DFT results

Q: What does WC give for BaSrLuFeO6 (F-43m) (remark: doubtful)?
A: The hole conductivity effective mass (directional harmonic mean) is 1.389 m0.

Q: What does rVV10 give for C20H8S2 (P2_1/c) (at 1.5 gigapascals) (remark: doubtful)?
A: The hole conductivity effective mass (directional harmonic mean) is 3.808 m0.

Q: What does DFT (r2SCAN) give for HfSc2BaO6 (P4/mmm) (at the lattice parameters of BaAl2HfO6) (remark: doubtful)?
A: The hole conductivity effective mass (directional harmonic mean) is 0.905 m0.

Q: What does HSE06+D3 give for C6H12Se2 (P-1) (at 0.5 gigapascals) (remark: doubtful)?
A: The hole conductivity effective mass (directional harmonic mean) is 4.355 m0.

Q: What does DFT (PBEsol) give for ZnGa2S2TeSe (P1)?
A: The hole conductivity effective mass (directional harmonic mean) is 0.301 m0 and the median energy of optical transitions is 4.783 eV.

Q: What does DFT (r2SCAN) give for C26H18Se2 (P-1) (at 2 gigapascals) (remark: doubtful)?
A: The hole conductivity effective mass (directional harmonic mean) is 2.905 m0.

Q: What does r²SCAN+D3(BJ) give for C12H10Cl2HgN2O4 (P-1) (-4.5% biaxial strain in the (001) plane, other dimensions held) (remark: doubtful)?
A: The hole conductivity effective mass (directional harmonic mean) is 2.308 m0.

Q: What does MS2 give for α-cristobalite silica?
A: The hole conductivity effective mass (directional harmonic mean) is 1.966 m0.

Task: estimate the DFT (r2SCAN) result for KHSO3 (P-1) (at the lattice parameters of KHSeO3) (remark: doubtful).
Answer: hole conductivity effective mass (directional harmonic mean) 4.173 m0

Task: estimate the DFT (PBEsol) result for SnBa2Te3 (C2/c) (at 3 gigapascals).
Answer: hole conductivity effective mass (directional harmonic mean) 0.794 m0

Task: estimate the AK13 result for AlAg2BO4 (I-4) (remark: doubtful).
Answer: hole conductivity effective mass (directional harmonic mean) 3.338 m0

Q: What does AM05 give for Al2Ga3P4As (R3m) (at the lattice parameters of In3Al2P4As)?
A: The hole conductivity effective mass (directional harmonic mean) is 0.163 m0.

Task: estimate the r²SCAN+D3(BJ) result for Ga2O2ClBr (Pmm2) (remark: doubtful).
Answer: hole conductivity effective mass (directional harmonic mean) 1.307 m0

Q: What does r²SCAN+rVV10 give for AlIn4P4As (R3m) (under biaxial strain of +2% in the (11-20) plane)?
A: The hole conductivity effective mass (directional harmonic mean) is 0.177 m0.

Q: What does DFT (PBEsol) give for MgNa2SnS4 (P-42m) (on the lattice of MgAg2SnS4) (remark: doubtful: two programs disagree under PBEsol)?
A: The hole conductivity effective mass (directional harmonic mean) is 1.740 m0.

Q: What does DFT (r2SCAN) give for Al8P5As3 (Amm2) (at the lattice parameters of Al8P5Sb3)?
A: The hole conductivity effective mass (directional harmonic mean) is 0.302 m0, the Voigt–Reuss–Hill shear modulus is 45.90 GPa, the Hill-averaged Young's modulus is 107.8 GPa, the isotropic Poisson ratio (VRH) is 0.174 and the aggregate compressional wave velocity VP is 6.660 km/s.